DFT results

ωB97M-V//ωB97X-D3(BJ) predicts that gaseous Cr(CO)5(NH3) (name: amminepentacarbonylchromium) has a weight of Cr-centered 3d orbitals in the vertical-ionization hole orbital of 70 %, a weight of O-centered 2p orbitals in the vertical-ionization hole orbital of 16 %, a weight of C-centered 2p orbitals in the vertical-ionization hole orbital of 11 % and a root-mean-square radius of the orbital emptied on vertical ionisation of 1.6 Å.
ωB97M-V//ωB97X-D3(BJ) predicts that gaseous Cr(CO)5(SMe2) (name: pentacarbonyl(dimethyl sulfide)chromium) has a weight of Cr-centered 3d orbitals in the vertical-ionization hole orbital of 69 %, a weight of O-centered 2p orbitals in the vertical-ionization hole orbital of 15 %, a weight of C-centered 2p orbitals in the vertical-ionization hole orbital of 11 % and a root-mean-square radius of the orbital emptied on vertical ionisation of 1.7 Å.